At the HSE06 level, Li on Mg's site next to N on O's site in MgO in Fm-3m (charge +3, spin 1/2, about Cs symmetry, nucleus: Mg with 6 O at 2.03 to 2.38 Å, 3.3 Å from the atom with the most spin, mean of 2 alike) (remark: the isotropic part lacks core polarization) shows a magnesium-25 hyperfine interaction along the principal axis of weakest coupling of -0.18 MHz, a ²⁵Mg principal hyperfine coupling constant of intermediate magnitude of -0.21 MHz and a largest-magnitude principal value of the ²⁵Mg hyperfine tensor of -0.84 MHz.